Computed values

Crystal, Symmetry, Method, Electron band mass [m_0]
Be₂Ge₂As₃P, C2, r2SCAN, 0.38
MgO, Ibam, r2SCAN, 0.42
Ag₂TiTe₃O₁₂, C2/m, r2SCAN, 0.50
CsScP₂Se₂S₅, C2, r2SCAN+rVV10, 0.69
NaMnGeF₅, C2/c, r2SCAN+U, 2.10
Nd₃ReO₇, Cmcm, r2SCAN, 4.00
CsTl₂AsCl₆, R3̄, r2SCAN+rVV10, 3.10
Sm₃NbO₄S₃, Pna2₁, r2SCAN, 13.00
Sr₂NAt, R3̄m, r2SCAN+rVV10, 0.23
Li2SrSnS4, I-42m, r2SCAN, 0.80
C₈H₁₅N₃S, P1̄, r2SCAN+rVV10, 1.80
Ag₂PbAuCl₆, P1̄, r2SCAN+rVV10, 8.80